DFT results

According to HSE03, Ga8P7As in F-43m has a calculated band gap of 2.0 eV.
At the PBEsol level, NaBi2 in Fd-3m shows a bulk modulus K of 36 GPa.